First-principles data

1. Au2CaPd5 in I4/mmm, tetragonal: DFT (r2SCAN) (remark: metallic, and in good metals electrons carry most of the heat) ratio of bulk to shear moduli (K/G) 3.17, P-wave velocity V_P 4.06 km/s, v_t 1.91 km/s, mean acoustic wave velocity 2.15 km/s, Debye temp. 252 K, minimum lattice thermal conductivity κ_min 0.68 W m⁻¹ K⁻¹
2. V5B2S in I4/mcm: DFT (r2SCAN) (remark: metallic, and in good metals electrons carry most of the heat) ratio of bulk to shear moduli (K/G) 1.31, P-wave velocity V_P 9.14 km/s, v_t 5.62 km/s, mean acoustic wave velocity 6.20 km/s, Debye temp. 840 K, minimum lattice thermal conductivity κ_min 2.4 W m⁻¹ K⁻¹
3. Gd5Sn3 in P63/mcm: DFT (r2SCAN) (remark: metallic, and in good metals electrons carry most of the heat) ratio of bulk to shear moduli (K/G) 1.58, P-wave velocity V_P 3.72 km/s, v_t 2.18 km/s, mean acoustic wave velocity 2.41 km/s, Debye temp. 232 K, minimum lattice thermal conductivity κ_min 0.47 W m⁻¹ K⁻¹
4. Ca3Se4Sr in Cmmm, orthorhombic: r2SCAN+rVV10 ratio of bulk to shear moduli (K/G) 1.47, P-wave velocity V_P 4.95 km/s, v_t 2.95 km/s, mean acoustic wave velocity 3.27 km/s, Debye temp. 325 K, minimum lattice thermal conductivity κ_min 0.67 W m⁻¹ K⁻¹
5. C11H17NO9Zn in P1, triclinic: r2SCAN+rVV10 ratio of bulk to shear moduli (K/G) 3.08, P-wave velocity V_P 4.14 km/s, v_t 1.97 km/s, mean acoustic wave velocity 2.22 km/s, Debye temp. 316 K, minimum lattice thermal conductivity κ_min 1.0 W m⁻¹ K⁻¹
6. CuPd3Pt4 in C2/m, monoclinic: DFT (r2SCAN) (remark: metallic, and in good metals electrons carry most of the heat) ratio of bulk to shear moduli (K/G) 3.55, P-wave velocity V_P 4.35 km/s, v_t 1.97 km/s, mean acoustic wave velocity 2.22 km/s, Debye temp. 270 K, minimum lattice thermal conductivity κ_min 0.77 W m⁻¹ K⁻¹
7. PtSn2 in Pnnm, orthorhombic: DFT (r2SCAN) (remark: metallic, and in good metals electrons carry most of the heat) ratio of bulk to shear moduli (K/G) 3.36, P-wave velocity V_P 3.47 km/s, v_t 1.60 km/s, mean acoustic wave velocity 1.80 km/s, Debye temp. 187 K, minimum lattice thermal conductivity κ_min 0.45 W m⁻¹ K⁻¹
8. Ba2Se2SnTe2 in P2_1/m, monoclinic: r2SCAN+rVV10 ratio of bulk to shear moduli (K/G) 1.98, P-wave velocity V_P 2.98 km/s, v_t 1.64 km/s, mean acoustic wave velocity 1.82 km/s, Debye temp. 166 K, minimum lattice thermal conductivity κ_min 0.32 W m⁻¹ K⁻¹
9. NiMnV4O12 in C2: r2SCAN+U ratio of bulk to shear moduli (K/G) 1.94, P-wave velocity V_P 5.50 km/s, v_t 3.04 km/s, mean acoustic wave velocity 3.39 km/s, Debye temp. 423 K, minimum lattice thermal conductivity κ_min 1.1 W m⁻¹ K⁻¹
10. CrPd6Ti in P4/mmm, tetragonal: DFT (r2SCAN) (remark: metallic, and in good metals electrons carry most of the heat) ratio of bulk to shear moduli (K/G) 2.68, P-wave velocity V_P 5.03 km/s, v_t 2.51 km/s, mean acoustic wave velocity 2.82 km/s, Debye temp. 341 K, minimum lattice thermal conductivity κ_min 0.93 W m⁻¹ K⁻¹
11. GaLa2Rh3 in R-3m, rhombohedral: DFT (r2SCAN) (remark: metallic, and in good metals electrons carry most of the heat) ratio of bulk to shear moduli (K/G) 2.92, P-wave velocity V_P 4.29 km/s, v_t 2.08 km/s, mean acoustic wave velocity 2.34 km/s, Debye temp. 261 K, minimum lattice thermal conductivity κ_min 0.66 W m⁻¹ K⁻¹
12. As2S3Sc6Te in C2/m, monoclinic: DFT (r2SCAN) (remark: metallic, and in good metals electrons carry most of the heat) ratio of bulk to shear moduli (K/G) 1.54, P-wave velocity V_P 6.13 km/s, v_t 3.62 km/s, mean acoustic wave velocity 4.01 km/s, Debye temp. 441 K, minimum lattice thermal conductivity κ_min 1.0 W m⁻¹ K⁻¹
13. CCrGaTa in P6_3mc, hexagonal: DFT (r2SCAN) (remark: metallic, and in good metals electrons carry most of the heat) ratio of bulk to shear moduli (K/G) 1.59, P-wave velocity V_P 5.62 km/s, v_t 3.28 km/s, mean acoustic wave velocity 3.64 km/s, Debye temp. 459 K, minimum lattice thermal conductivity κ_min 1.2 W m⁻¹ K⁻¹
14. Ti3Ru4Si in R-3m: DFT (r2SCAN) ratio of bulk to shear moduli (K/G) 1.86, P-wave velocity V_P 7.00 km/s, v_t 3.92 km/s, mean acoustic wave velocity 4.36 km/s, Debye temp. 540 K, minimum lattice thermal conductivity κ_min 1.4 W m⁻¹ K⁻¹
15. C6H4Cl2N2NiO in P2/c, monoclinic: r2SCAN+rVV10 ratio of bulk to shear moduli (K/G) 2.20, P-wave velocity V_P 4.28 km/s, v_t 2.28 km/s, mean acoustic wave velocity 2.55 km/s, Debye temp. 337 K, minimum lattice thermal conductivity κ_min 0.97 W m⁻¹ K⁻¹
16. AsP5Y6 in C2/m, monoclinic: DFT (r2SCAN) (remark: metallic, and in good metals electrons carry most of the heat) ratio of bulk to shear moduli (K/G) 1.41, P-wave velocity V_P 6.15 km/s, v_t 3.72 km/s, mean acoustic wave velocity 4.11 km/s, Debye temp. 429 K, minimum lattice thermal conductivity κ_min 0.93 W m⁻¹ K⁻¹
17. ClCsO2 in Cmcm, orthorhombic: DFT (r2SCAN) ratio of bulk to shear moduli (K/G) 2.55, P-wave velocity V_P 2.70 km/s, v_t 1.37 km/s, mean acoustic wave velocity 1.54 km/s, Debye temp. 161 K, minimum lattice thermal conductivity κ_min 0.37 W m⁻¹ K⁻¹
18. B2Eu3Pt7 in R-3m, rhombohedral: DFT (r2SCAN) (remark: metallic, and in good metals electrons carry most of the heat) ratio of bulk to shear moduli (K/G) 2.26, P-wave velocity V_P 4.04 km/s, v_t 2.13 km/s, mean acoustic wave velocity 2.38 km/s, Debye temp. 276 K, minimum lattice thermal conductivity κ_min 0.70 W m⁻¹ K⁻¹
19. Ir2Mg3PtY3 in P-62m, hexagonal: DFT (r2SCAN) (remark: metallic, and in good metals electrons carry most of the heat) ratio of bulk to shear moduli (K/G) 2.69, P-wave velocity V_P 4.19 km/s, v_t 2.09 km/s, mean acoustic wave velocity 2.35 km/s, Debye temp. 254 K, minimum lattice thermal conductivity κ_min 0.62 W m⁻¹ K⁻¹
20. Al2FeHf6 in P-62m, hexagonal: DFT (r2SCAN) (remark: metallic, and in good metals electrons carry most of the heat) ratio of bulk to shear moduli (K/G) 1.81, P-wave velocity V_P 4.26 km/s, v_t 2.40 km/s, mean acoustic wave velocity 2.67 km/s, Debye temp. 296 K, minimum lattice thermal conductivity κ_min 0.70 W m⁻¹ K⁻¹
21. Cu4SnZn8 in I4/mmm, tetragonal: DFT (r2SCAN) (remark: metallic, and in good metals electrons carry most of the heat) ratio of bulk to shear moduli (K/G) 9.84, P-wave velocity V_P 3.80 km/s, v_t 1.14 km/s, mean acoustic wave velocity 1.30 km/s, Debye temp. 159 K, minimum lattice thermal conductivity κ_min 0.57 W m⁻¹ K⁻¹
22. Al5TiZn2 in C2/m, monoclinic: DFT (r2SCAN) (remark: metallic, and in good metals electrons carry most of the heat) ratio of bulk to shear moduli (K/G) 1.80, P-wave velocity V_P 5.86 km/s, v_t 3.31 km/s, mean acoustic wave velocity 3.68 km/s, Debye temp. 437 K, minimum lattice thermal conductivity κ_min 1.1 W m⁻¹ K⁻¹
23. AsPdTm in Pnma, orthorhombic: DFT (r2SCAN) (remark: metallic, and in good metals electrons carry most of the heat) ratio of bulk to shear moduli (K/G) 2.11, P-wave velocity V_P 4.35 km/s, v_t 2.34 km/s, mean acoustic wave velocity 2.62 km/s, Debye temp. 294 K, minimum lattice thermal conductivity κ_min 0.72 W m⁻¹ K⁻¹
24. Be13Ho in Fm-3c, cubic: DFT (r2SCAN) (remark: metallic, and in good metals electrons carry most of the heat) ratio of bulk to shear moduli (K/G) 0.86, P-wave velocity V_P 9.05 km/s, v_t 6.10 km/s, mean acoustic wave velocity 6.66 km/s, Debye temp. 941 K, minimum lattice thermal conductivity κ_min 2.7 W m⁻¹ K⁻¹